Cs2KRbSe2 in No. 115
functional: PBEsol+D3(BJ)
conduction-band effective mass: 0.32 m₀